Computed values

compound	symmetry	case	expt.	method	remark	result
Co3GaMg2	R-3m	-1% biaxial strain in the (0001) plane	-	PBEsol	-	density of states N(E) averaged over approximately E_F ± 0.2 eV 0.857 states/eV per atom; spin polarization near E_F -49.08 %; max. atomic spin moment m_s 1.295 μ_B; strain-induced change in total energy 2.162 meV atom⁻¹; mean in-plane stress (negative in compression) -2.814 GPa
Hg3MoN4	Pmn2_1	-	-	r2SCAN	-	theoretical density 9.836 g cm⁻³; mean nearest-neighbour distance 2.005 Å; lattice parameter along the a axis 7.013 Å; b 6.089 Å; unit-cell edge length c 5.960 Å; average distance from the Hg site to its 4 nearest neighbors 2.306 Å
NiPtSi2	P4mm	-	-	PBEsol	-	phonon resistivity ρ_ph perpendicular to c at room temperature 18.02 μΩ cm; phonon-limited resistivity along the c axis at room temperature 11.39 μΩ cm; electron-phonon interaction constant lambda 0.255; electronic mean free path ℓ at room temperature 12.86 nm
zircon scandium vanadate	-	at 8 GPa	-	HSE06+BSE	-	binding energy E_b of the lowest-energy direct exciton 0.440 eV; n_BSE(589 nm) 2.303
CdMg2Se2Te	Cmc2_1	-	-	PBEsol	-	cell volume per atom 28.8 Å³/atom
CsLiO4Se	F-43m	-	-	SevenNet-l3i5 (machine-learned potential)	-	aggregate compressional wave velocity V_P 3.895 km/s; shear sound speed (polycrystalline) 2.016 km/s; elastic-constant Debye temperature T_D 245.5 K
InMgNiPd	F-43m	-	-	HSE06	without LO-TO splitting	highest phonon wavenumber at q = 0 (without LO–TO splitting) 259 1/cm
AlB3P2As2	Cmm2	-	-	r2SCAN	-	cell volume per atom 14.9 Å³/atom
Pd5Ge	C2/m	-	-	r2SCAN	-	density of states N(E) averaged over approximately E_F ± 0.2 eV 0.566 states/eV per atom
alpha-beryllium oxide	-	-1% uniaxial strain along [1-100]	unstrained BeO (P63mc): band gap = 10.6 eV	PBEsol	-	calculated direct band gap 7.549 eV
Cu4LiTi	F-43m	on the lattice of LiZrCu4	-	LAK	-	density of states N(E) averaged over approximately E_F ± 0.2 eV 0.712 states/eV per atom
Nb2CoNi5	C222	-	-	PBEsol	-	cell volume per atom 11.9 Å³/atom
D022 TaPt3	I4/mmm	on the lattice of VPt3	-	HSE06	-	density of states N(E) averaged over approximately E_F ± 0.2 eV 0.260 states/eV per atom; average electron speed at the Fermi level 7.329 10⁵ m/s
Mg2PSb3Si2	C2	-	-	SevenNet-l3i5 (machine-learned potential)	-	elastic-constant Debye temperature T_D 233.1 K
AgCuCdSiSe4	I-4	-	-	PET-OMat-S (machine-learned potential)	-	cell volume per atom 24.7 Å³/atom
Ag2MgO4Si	C2/m	-	-	PBEsol	-	elastic-constant Debye temperature T_D 455.1 K